First-principles data

gaseous RuMeCl, name: chloro(methyl)ruthenium
functional: r2SCAN-D4//ωB97X-D3(BJ)
remark: not checked against measurements; a ground state's spin is unsure
ionization energy without geometry relaxation: 8.92 eV
first adiabatic ionization energy: 7.99 eV
electron affinity (vertical): 1.86 eV
AEA: 1.93 eV

gaseous c-C2H4O, name: ethylene oxide
functional: ωB97M-V//ωB97X-D3(BJ)
ionization energy without geometry relaxation: 10.62 eV
first adiabatic ionization energy: 10.41 eV

gaseous Ta(NtBu)(NH2)3, name: triamido(tert-butylimido)tantalum
functional: ωB97M-V//ωB97X-D3(BJ)
remark: not checked against measurements
ionization energy without geometry relaxation: 8.44 eV
first adiabatic ionization energy: 7.68 eV

gaseous RuI2(CO), name: carbonyldiiodoruthenium
functional: PBE0-D3(BJ)//ωB97X-D3(BJ)
remark: not checked against measurements
ionization energy without geometry relaxation: 8.51 eV
AEA: 3.16 eV

gaseous Ta(NtBu)F, name: (tert-butylimido)fluorotantalum
functional: B2GP-PLYP-D3(BJ)//ωB97X-D3(BJ)
remark: not checked against measurements
ionization energy without geometry relaxation: 7.11 eV
first adiabatic ionization energy: 6.95 eV
AEA: 1.30 eV
negative-ion vertical detachment energy: 1.74 eV

gaseous P(OMe)3, name: trimethoxyphosphine
functional: B2GP-PLYP-D3(BJ)//ωB97X-D3(BJ)
remark: not checked against measurements
ionization energy without geometry relaxation: 9.11 eV
first adiabatic ionization energy: 7.98 eV

gaseous LaMe2, name: dimethyllanthanum
functional: r2SCAN-D4//ωB97X-D3(BJ)
remark: not checked against measurements
ionization energy without geometry relaxation: 5.34 eV
first adiabatic ionization energy: 5.20 eV
electron affinity (vertical): 0.57 eV
AEA: 0.59 eV
negative-ion vertical detachment energy: 0.61 eV

gaseous InMe(OMe), name: methoxo(methyl)indium
functional: CCSD(T)//ωB97X-D3(BJ)
remark: not checked against measurements
ionization energy without geometry relaxation: 7.47 eV
first adiabatic ionization energy: 6.59 eV
electron affinity (vertical): 1.41 eV
AEA: 1.79 eV
negative-ion vertical detachment energy: 2.08 eV

gaseous PtCl2, name: platinum dichloride
functional: PBE0-D3(BJ)//ωB97X-D3(BJ)
remark: not checked against measurements
ionization energy without geometry relaxation: 10.42 eV
first adiabatic ionization energy: 10.39 eV
electron affinity (vertical): 3.30 eV
AEA: 3.41 eV
negative-ion vertical detachment energy: 3.58 eV

gaseous AlH2(AsH3), name: (arsine)dihydridoaluminium
functional: r2SCAN-D4//ωB97X-D3(BJ)
remark: not checked against measurements
ionization energy without geometry relaxation: 6.89 eV
first adiabatic ionization energy: 6.14 eV
electron affinity (vertical): 0.43 eV
AEA: 0.87 eV
negative-ion vertical detachment energy: 1.16 eV

gaseous AlF3(SMe2), name: (dimethyl sulfide)trifluoroaluminium
functional: CCSD(T)//ωB97X-D3(BJ)
remark: not checked against measurements
ionization energy without geometry relaxation: 11.22 eV
adiabatic IP (cation fragments into a weakly bound complex): 9.59 eV
EA (adiabatic, anion made up of loosely associated fragments): 0.94 eV
vertical detachment energy (VDE) of the anion as a loosely bound fragment complex: 4.68 eV

gaseous Al(OEt)2, name: diethoxoaluminium
functional: r2SCAN-D4//ωB97X-D3(BJ)
remark: not checked against measurements
ionization energy without geometry relaxation: 7.98 eV
adiabatic ionization potential with rearrangement of the cation: 6.70 eV
electron affinity (vertical): 0.92 eV
AEA: 1.37 eV
negative-ion vertical detachment energy: 1.75 eV

gaseous AlMe3(OH2), name: aquatrimethylaluminium
functional: CCSD(T)//ωB97X-D3(BJ)
remark: not checked against measurements
ionization energy without geometry relaxation: 9.27 eV
first adiabatic ionization energy: 8.11 eV

gaseous HfEt(NMe2), name: (dimethylamido)(ethyl)hafnium
functional: PBE0-D3(BJ)//ωB97X-D3(BJ)
remark: not checked against measurements; the spin-orbit correction may lower a closed shell slightly too much
ionization energy without geometry relaxation: 6.05 eV
adiabatic ionization potential with rearrangement of the cation: 5.67 eV

gaseous GeClI3, name: chlorotriiodogermane
functional: B2GP-PLYP-D3(BJ)//ωB97X-D3(BJ)
ionization energy without geometry relaxation: 9.60 eV

gaseous Ru(PhEt)(dmbd), name: (2,3-dimethylbutadiene)(ethylbenzene)ruthenium
functional: PBE0-D3(BJ)//ωB97X-D3(BJ)
remark: not checked against measurements
ionization energy without geometry relaxation: 6.58 eV
first adiabatic ionization energy: 6.03 eV

gaseous OPh, name: phenoxyl radical
functional: r2SCAN-D4//ωB97X-D3(BJ)
remark: not checked against measurements
ionization energy without geometry relaxation: 8.84 eV
electron affinity (vertical): 2.04 eV
negative-ion vertical detachment energy: 2.18 eV

gaseous Ru(MeCp)(dmpd), name: (2,4-dimethylpentadienyl)(methylcyclopentadienyl)ruthenium
functional: B2GP-PLYP-D3(BJ)//ωB97X-D3(BJ)
remark: not checked against measurements
ionization energy without geometry relaxation: 7.16 eV
first adiabatic ionization energy: 6.68 eV

gaseous Ni(acac)2, name: bis(acetylacetonato)nickel
functional: PBE0-D3(BJ)//ωB97X-D3(BJ)
remark: not checked against measurements; a ground state's spin is unsure
ionization energy without geometry relaxation: 7.62 eV
first adiabatic ionization energy: 7.66 eV

gaseous Ir(allyl), name: (allyl)iridium
functional: B2GP-PLYP-D3(BJ)//ωB97X-D3(BJ)
remark: not checked against measurements
ionization energy without geometry relaxation: 7.15 eV
first adiabatic ionization energy: 7.11 eV
electron affinity (vertical): 0.67 eV
AEA: 0.73 eV
negative-ion vertical detachment energy: 0.71 eV

gaseous NbO(OH)2, name: dihydroxooxoniobium
functional: ωB97M-V//ωB97X-D3(BJ)
remark: not checked against measurements
ionization energy without geometry relaxation: 7.99 eV
first adiabatic ionization energy: 7.66 eV
electron affinity (vertical): 0.79 eV
AEA: 0.96 eV
negative-ion vertical detachment energy: 1.06 eV

gaseous MoH2Cl3, name: trichlorodihydridomolybdenum
functional: PBE0-D3(BJ)//ωB97X-D3(BJ)
remark: not checked against measurements
ionization energy without geometry relaxation: 9.01 eV
adiabatic ionization potential with rearrangement of the cation: 8.36 eV
electron affinity (vertical): 1.87 eV
AEA: 2.56 eV
negative-ion vertical detachment energy: 3.30 eV

gaseous Pt(PF3)4, name: tetrakis(trifluorophosphine)platinum
functional: B2GP-PLYP-D3(BJ)//ωB97X-D3(BJ)
remark: not checked against measurements
ionization energy without geometry relaxation: 9.91 eV
first adiabatic ionization energy: 8.67 eV
AEA: 0.63 eV
negative-ion vertical detachment energy: 3.26 eV

gaseous Zn(NCO), name: (isocyanato)zinc
functional: r2SCAN-D4//ωB97X-D3(BJ)
remark: not checked against measurements
ionization energy without geometry relaxation: 9.30 eV
first adiabatic ionization energy: 9.03 eV
electron affinity (vertical): 1.92 eV
AEA: 2.14 eV
negative-ion vertical detachment energy: 2.66 eV

gaseous TiCl4(NCMe), name: (acetonitrile)tetrachlorotitanium
functional: r2SCAN-D4//ωB97X-D3(BJ)
remark: not checked against measurements
ionization energy without geometry relaxation: 9.95 eV
first adiabatic ionization energy: 9.30 eV
electron affinity (vertical): 1.55 eV
EA (adiabatic, anion made up of loosely associated fragments): 2.49 eV
vertical detachment energy (VDE) of the anion as a loosely bound fragment complex: 3.19 eV

gaseous GeHCl, name: chlorogermylene
functional: CCSD(T)//ωB97X-D3(BJ)
ionization energy without geometry relaxation: 9.72 eV

gaseous HfF4(PMe3), name: tetrafluoro(trimethylphosphine)hafnium
functional: PBE0-D3(BJ)//ωB97X-D3(BJ)
remark: not checked against measurements
ionization energy without geometry relaxation: 9.73 eV
first adiabatic ionization energy: 8.35 eV

gaseous PhOMe, name: anisole
functional: CCSD(T)//ωB97X-D3(BJ)
ionization energy without geometry relaxation: 8.45 eV
first adiabatic ionization energy: 8.21 eV

gaseous Re(OH)4, name: tetrahydroxorhenium
functional: r2SCAN-D4//ωB97X-D3(BJ)
remark: not checked against measurements
ionization energy without geometry relaxation: 8.20 eV
first adiabatic ionization energy: 6.86 eV
electron affinity (vertical): 0.90 eV

gaseous Fe(C2H4)(CO)4, name: tetracarbonyl(ethylene)iron
functional: ωB97M-V//ωB97X-D3(BJ)
remark: not checked against measurements; the double hybrid and the other functionals disagree
ionization energy without geometry relaxation: 8.05 eV
first adiabatic ionization energy: 7.12 eV
EA (adiabatic, anion made up of loosely associated fragments): 0.93 eV

gaseous BI2, name: boron diiodide
functional: B2GP-PLYP-D3(BJ)//ωB97X-D3(BJ)
remark: not checked against measurements
ionization energy without geometry relaxation: 7.74 eV
electron affinity (vertical): 0.90 eV
AEA: 1.75 eV
negative-ion vertical detachment energy: 2.54 eV

gaseous GeMe3(OiPr), name: isopropoxytrimethylgermane
functional: ωB97M-V//ωB97X-D3(BJ)
remark: not checked against measurements
ionization energy without geometry relaxation: 9.13 eV
first adiabatic ionization energy: 8.67 eV